{"compound": "BaSr2Pd2", "space_group": "Cmc21", "system": "(110) surface, 13.2 Å film", "method": "r²SCAN", "specific surface energy [J/m²]": 0.64}
{"compound": "Zr₂Ti₃C₂N₃", "space_group": "C2/m", "method": "r²SCAN", "a-axis lattice constant [angstrom]": 10.43, "unit-cell edge length b [angstrom]": 3.142, "c-axis length [angstrom]": 7.684, "cell angle beta (conventional cell) [°]": 119.9}
{"compound": "Ga₃In₃As₅Sb", "space_group": "Pmm2", "method": "mBEEF", "computed occupied-unoccupied gap [eV]": 0.000}
{"compound": "Ga₂NiSc(001) surface", "space_group": "Cmcm", "system": "thickness t = 6.4 Å", "method": "PBEsol+DMFT", "maximum long-time d-shell magnetic moment in the paramagnetic phase [μB]": 0.048, "largest equal-time local magnetic moment of any d shell [μB]": 1.012, "m*/m_band": 1.060}
{"compound": "Pd₅Sc₄Ca", "space_group": "P4/mmm", "method": "LDA", "remark": "doubtful: it includes the strain energy of another functional's geometry", "formation energy per atom [eV per atom]": -0.89}
{"compound": "ScMnSi", "space_group": "P4/nmm", "system": "(100) surface, 5.6 Å film", "method": "PBEsol", "average DOS within approximately ±0.2 eV of the Fermi level [states/eV per atom]": 0.938, "spin polarization ratio near the Fermi energy [%]": 7.74, "largest on-site spin moment [μB]": 2.490}
{"compound": "Bi₃ScS₆", "space_group": "P2₁/m", "method": "HSEsol+SOC", "computed minimum direct band gap [eV]": 1.267, "hole conductivity effective mass (directional harmonic mean) [m0]": 1.025}
{"compound": "ZnLiCl₃", "space_group": "Cmc2₁", "system": "point defect Ga_Zn, 1 of 6 replaced", "method": "rVV10", "total spin moment per cell [μB]": 1, "largest on-site spin moment [μB]": 0.289}
{"compound": "Ag9Cu", "space_group": "P4/m", "system": "(110) surface, 9.0 Å film", "method": "PBEsol", "remark": "doubtful: the cell, or its vacuum, may be too small for this result", "work function Φ [eV]": 4.36}
{"compound": "AgCo₄Nb", "space_group": "F4̄3m", "method": "PET-OMat-S (machine-learned potential)", "cell volume per atom [Å^3/atom]": 12.8}
{"compound": "cubic BaF₂", "space_group": "Fm3̄m", "lab value": "smallest direct gap 11.0 eV (fluorite, single crystal, Γ15-Γ1 interband transition, above exciton peak, reflection spectra)", "method": "HISS+SOC", "computed minimum direct band gap [eV]": 9.823}
{"compound": "Mn₂FeS₄", "space_group": "Cm", "method": "SOGGA", "average DOS within approximately ±0.4 eV of the Fermi level [states/eV per atom]": 0.707, "largest on-site spin moment [μB]": 3.390}